Task: estimate the HSE06 result for Mo2CGe (R3m, No. 160) (on the lattice of V2CGe).
Answer: N(E) within ~0.2 eV of E_F 0.423 states/eV per atom and average Fermi velocity 6.112 10⁵ m/s

Task: estimate the AM05 result for Co4Ga3Ge (P4/mmm, No. 123).
Answer: N(E) within ~0.2 eV of E_F 0.600 states/eV per atom, degree of spin polarisation around E_F 29.45 % and maximum local spin moment 0.541 μ_B